We ran r²SCAN+rVV10 on the reaction O-H* + LaCp3 → O-La(C5H5)2* + CpH (LaCp3 = tris(cyclopentadienyl)lanthanum) on amorphous HfO2 with 6.7×10¹⁴ OH/cm² (1.19 nm² supercell) (remark: one patch of a glass that a learned potential made) and found that its La-O distance of the bond formed in the reaction, in the product geometry is 2.45 Å.

When the reaction O-H* + Mo(NtBu)2(NMe2)2 → O-Mo(NtBu)2(NMe2)* + HNMe2 (with further changes of bonds; Mo(NtBu)2(NMe2)2 = bis(tert-butylimido)bis(dimethylamido)molybdenum) on TiN(111) capped by 1 ML O in the next-layer N positions, with one in three O bearing H (1.62 nm² supercell) is calculated with rev-vdW-DF2//r²SCAN+rVV10 (remark: not checked against measurements; a structure isn't fully relaxed; other bonds change too), the final-state energy with products adsorbed, relative to reactants at infinite separation is -2.30 eV and the energy cost of desorbing the volatile by-product is 0.68 eV.